1. Lu2TaNbSe8 (C2): HSE formation energy referenced to the C2/c phases of LuNbSe4 and LuTaSe4 -0.132 meV/atom